Simulation summary

| Compound | Case | Method | Volume per cation site (at the transition state) [Å³] | Computed band gap (at the transition state) [eV] |
|---|---|---|---|---|
| cation-codoped polar orthorhombic ZrO2 containing Ca (3.12% of cation sites) and Ta (6.25% of cation sites) | zero pressure, single Zr29Ta2CaO64 SQS realization, uniform (no nucleation or domain walls) switching through the tetragonal phase | r2SCAN+rVV10 | 33.97 | 4.34 |
| orthorhombic Pca2₁ ZrO2 | (001)-oriented film under -1% epitaxial (biaxial) strain, coherent switching by the shift-across (SA) path through Pbcm | r2SCAN+rVV10 | 32.78 | 4.52 |